Computed values

According to DFT-r2SCAN, ordered WS1.5Se0.5 (No. 187) (P-6m2 order with 15% unlike pairs) (remark: doubtful: it includes the strain energy of another functional's geometry) has an E − E(P3m1 ordering) of 1.910 meV/atom.